Computed values

compound; symmetry; system; theory; remark; E_surf [J m-2]
NaBa2SrCdAsS3 (0001); R3m; -; DFT (r2SCAN); -; 0.33
chalcopyrite In0.5Ga0.5Sb (116); -; -; DFT (r2SCAN); -; 0.56
GeS2 (114); I212121; -; r2SCAN+rVV10; -; 0.53
Pb3Hf2O10; P21/c; (100) surface; DFT (r2SCAN); -; 1.12
NbCu3Po4 (111); P-43m; -; DFT (r2SCAN); may be polar; 0.53
Sr3Pt2; R-3; (11-20) surface; DFT (r2SCAN); -; 0.62
Ni4Be2Zn2Si (109); I4mm; -; DFT (r2SCAN); -; 1.72
Ca2GaAlO5 (011); Ima2; -; DFT (r2SCAN); may be polar; 1.66